{"formula": "La3Y4S8", "sg": "C2/m", "xc": "r2SCAN", "ħω_p [eV]": 3.71, "root mean square (RMS) electron velocity on the Fermi surface [×10⁵ m/s]": 5.95, "interconnect figure of merit ρλ [×10⁻¹⁶ Ω m²]": 23.0, "plasma frequency along the direction where it is lowest [eV]": 3.67, "largest intraband plasma frequency [eV]": 3.75, "electrical resistivity times electron mean free path (ρ·λ) for transport along the best axis [×10⁻¹⁶ Ω m²]": 22.6}
{"formula": "La2Mg4NiIr", "sg": "Amm2", "xc": "r2SCAN", "ħω_p [eV]": 2.98, "root mean square (RMS) electron velocity on the Fermi surface [×10⁵ m/s]": 3.46, "interconnect figure of merit ρλ [×10⁻¹⁶ Ω m²]": 20.8, "plasma frequency along the direction where it is lowest [eV]": 2.12, "largest intraband plasma frequency [eV]": 3.65, "electrical resistivity times electron mean free path (ρ·λ) for transport along the best axis [×10⁻¹⁶ Ω m²]": 14.9}
{"formula": "Cu5Zn", "sg": "C2/m", "xc": "r2SCAN", "ħω_p [eV]": 8.84, "root mean square (RMS) electron velocity on the Fermi surface [×10⁵ m/s]": 11.1, "interconnect figure of merit ρλ [×10⁻¹⁶ Ω m²]": 7.20, "plasma frequency along the direction where it is lowest [eV]": 8.45, "largest intraband plasma frequency [eV]": 9.10, "electrical resistivity times electron mean free path (ρ·λ) for transport along the best axis [×10⁻¹⁶ Ω m²]": 6.85}
{"formula": "La2PdZn4Ge3", "sg": "P-4m2", "xc": "r2SCAN", "ħω_p [eV]": 3.52, "root mean square (RMS) electron velocity on the Fermi surface [×10⁵ m/s]": 4.97, "interconnect figure of merit ρλ [×10⁻¹⁶ Ω m²]": 22.0, "plasma frequency along the direction where it is lowest [eV]": 2.29, "largest intraband plasma frequency [eV]": 3.99, "electrical resistivity times electron mean free path (ρ·λ) for transport along the best axis [×10⁻¹⁶ Ω m²]": 17.9}
{"formula": "IrZn8Ga2", "sg": "C2/m", "xc": "r2SCAN", "ħω_p [eV]": 4.73, "root mean square (RMS) electron velocity on the Fermi surface [×10⁵ m/s]": 7.14, "interconnect figure of merit ρλ [×10⁻¹⁶ Ω m²]": 16.7, "plasma frequency along the direction where it is lowest [eV]": 4.09, "largest intraband plasma frequency [eV]": 5.43, "electrical resistivity times electron mean free path (ρ·λ) for transport along the best axis [×10⁻¹⁶ Ω m²]": 13.2}
{"formula": "C14 Laves phase KAu2", "sg": "P63/mmc", "xc": "r2SCAN", "ħω_p [eV]": 4.87, "root mean square (RMS) electron velocity on the Fermi surface [×10⁵ m/s]": 9.62, "interconnect figure of merit ρλ [×10⁻¹⁶ Ω m²]": 20.3, "plasma frequency along the direction where it is lowest [eV]": 4.84, "largest intraband plasma frequency [eV]": 4.93, "electrical resistivity times electron mean free path (ρ·λ) for transport along the best axis [×10⁻¹⁶ Ω m²]": 20.0}
{"formula": "TiNiRhIn", "sg": "F-43m", "xc": "r2SCAN", "ħω_p [eV]": 1.48, "root mean square (RMS) electron velocity on the Fermi surface [×10⁵ m/s]": 1.86, "interconnect figure of merit ρλ [×10⁻¹⁶ Ω m²]": 45.5}
{"formula": "Y5Sn", "sg": "Cmmm", "xc": "r2SCAN", "ħω_p [eV]": 2.31, "root mean square (RMS) electron velocity on the Fermi surface [×10⁵ m/s]": 2.58, "interconnect figure of merit ρλ [×10⁻¹⁶ Ω m²]": 25.4, "plasma frequency along the direction where it is lowest [eV]": 1.78, "largest intraband plasma frequency [eV]": 2.79, "electrical resistivity times electron mean free path (ρ·λ) for transport along the best axis [×10⁻¹⁶ Ω m²]": 17.7}
{"formula": "SrRh3Ge2", "sg": "Imma", "xc": "r2SCAN", "ħω_p [eV]": 4.00, "root mean square (RMS) electron velocity on the Fermi surface [×10⁵ m/s]": 5.44, "interconnect figure of merit ρλ [×10⁻¹⁶ Ω m²]": 18.4, "plasma frequency along the direction where it is lowest [eV]": 2.09, "largest intraband plasma frequency [eV]": 6.16, "electrical resistivity times electron mean free path (ρ·λ) for transport along the best axis [×10⁻¹⁶ Ω m²]": 8.38}
{"formula": "La5Ge2C2", "sg": "Pbam", "xc": "r2SCAN", "ħω_p [eV]": 0.96, "root mean square (RMS) electron velocity on the Fermi surface [×10⁵ m/s]": 2.40, "interconnect figure of merit ρλ [×10⁻¹⁶ Ω m²]": 137, "plasma frequency along the direction where it is lowest [eV]": 0.84, "largest intraband plasma frequency [eV]": 1.02, "electrical resistivity times electron mean free path (ρ·λ) for transport along the best axis [×10⁻¹⁶ Ω m²]": 124}
{"formula": "La2Au3In5", "sg": "Cmc21", "xc": "r2SCAN", "ħω_p [eV]": 3.11, "root mean square (RMS) electron velocity on the Fermi surface [×10⁵ m/s]": 4.60, "interconnect figure of merit ρλ [×10⁻¹⁶ Ω m²]": 25.0, "plasma frequency along the direction where it is lowest [eV]": 2.19, "largest intraband plasma frequency [eV]": 3.84, "electrical resistivity times electron mean free path (ρ·λ) for transport along the best axis [×10⁻¹⁶ Ω m²]": 17.0}
{"formula": "PdGa2Al", "sg": "Cmcm", "xc": "r2SCAN", "ħω_p [eV]": 5.81, "root mean square (RMS) electron velocity on the Fermi surface [×10⁵ m/s]": 9.75, "interconnect figure of merit ρλ [×10⁻¹⁶ Ω m²]": 14.7, "plasma frequency along the direction where it is lowest [eV]": 5.16, "largest intraband plasma frequency [eV]": 6.65, "electrical resistivity times electron mean free path (ρ·λ) for transport along the best axis [×10⁻¹⁶ Ω m²]": 11.2}